compound, system, theory, remark, "energy required to remove 2 H as free atoms, with EF at the VBM of amorphous InGaZnO4 [eV]", "energy released on binding 2 free H atoms, for EF at mid-gap of amorphous InGaZnO4 [eV]"
"O vacancy with 2 H added, near the interface between amorphous SiO2 and the amorphous InGaZnO4 beneath it (model 2)", "z = 0.5 Å into amorphous InGaZnO4, with z = 0 at interface 1", HISS, one site in one model; includes a wider rearrangement of the stack; a lower structure may be missing; the passivant doesn't stay bonded at the defect; a nearby site is lower; a lower state of another sort isn't counted; an unsure charge correction; not checked against measurements, 11.10, 7.55